DFT results

We ran HSE06 on the (100) face of Fr2NbSeBr5 (I4mm) (film 7.6 angstroms in thickness) and found that its ionization energy is 6.7 eV.
When Ba2AlBiO6 (Fm-3m) is calculated with BLYP+D3(BJ), the formation energy is -2.5 eV per atom.
When the (0001) face of Pd2TeSe6 (P-31m) (film 4.8 angstroms in thickness) is calculated with HISS, the electron affinity is 4.9 eV.
When the (100) face of InGa2AsSb2 (Imm2) (film 8.6 angstroms in thickness) is calculated with r²SCAN, the theoretical smallest direct gap is 1.138 eV.
We ran CAM-B3LYP on a neutral Sr vacancy in CsSr2Nb3O10 (P4/mmm) (periodic cell with 32 atoms) (remark: doubtful: the run may have ended in a false, metastable or unconverged electronic or spin state) and found that its theoretical gap between filled and empty levels is 0.000 eV.
We ran HSE06 on a neutral B vacancy in Pd7B3 (P63mc) (40-atom host supercell, Pd-rich regime) (remark: doubtful: it includes the strain energy of another functional's geometry) and found that its formation energy is -0.4 eV.
When Cd substituting for Mg in MgLa2N2 (I4/mmm) (1/5 substitution) is calculated with r²SCAN, the substitution energy is 0.2 eV.
We ran PBEsol+SOC on Ta2PtPd4 (C2/m) and found that its density of states within about 0.2 eV of the Fermi level is 0.537 states/eV per atom.
When the (11-20) surface of LiCaSn (P-6m2) (4.9 Å film) is calculated with MACE-MPA-0 (machine-learned potential), the surface energy is 0.6 J/m².
When the (101) face of PdTl2 (I4/mcm) (film 10.9 angstroms in thickness) is calculated with r²SCAN, the surface energy is 0.5 J/m².
When Cd4Zn4SSe7 (Pm) is calculated with DD-r²SCANH, the theoretical widest gap near the Fermi level is 2.247 eV and the theoretical gap between filled and empty levels is 2.247 eV.
We ran PBEsol on a sheet of NbS2Br2 and found that its ionization energy is 5.6 eV.